First-principles data

At the PET-OMAD-S (machine-learned potential) level, Y2TlCsSe4 (P-6m2) shows a second-order elastic constant C44 of 23.26 GPa, a polycrystalline Poisson's ratio ν (Hill average) of 0.268, an isotropic aggregate V_P of 3.429 km s⁻¹, a polycrystalline shear wave velocity of 1.929 km s⁻¹ and a Debye temperature Θ_D from the average sound velocity of 207.1 K.